Within r²SCAN, RuSiTe4 [P21/c] (1 + 1 superlattice) is found to have an average distance between Si and its 6 nearest neighbours of 2.893 Å and an average distance between Ru and its 6 nearest neighbours of 2.672 Å.